Fe3GeO4 (I-42m), at 6 GPa by HSE06 hybrid DFT (remark: not the ground state) → calculated bandgap 0.00 eV
Rh₅RuAl₆ (Cmmm, No. 65) by r2SCAN meta-GGA → calculated bandgap 0.00 eV
Cs₂NbO₃F (I4mm, No. 107) by HSE06 hybrid DFT → calculated bandgap 2.93 eV
HAlTeO₅ (C2/c, No. 15) by DSH → calculated bandgap 5.61 eV